DFT results

| Crystal | Method | Remark | BDE(0 K) [eV] |
|---|---|---|---|
| gas-phase CCl₂I fragmenting into CClI and atomic chlorine | ωB97M-V//ωB97X-D3(BJ) | not checked against measurements | 3.04 |